First-principles data

Calculations on a (100) film of ZrPd2Zn2 (about 11 Å thick (on the ordered crystal's own axes)) with rev-vdW-DF2 yield a work function of 4.72 eV.